DFT results

| Formula | Symmetry | Theory | Net moment [μB per atom] |
|---|---|---|---|
| LaY2Co4Ga2 | C2/m | DFT (r2SCAN) | 0.58 |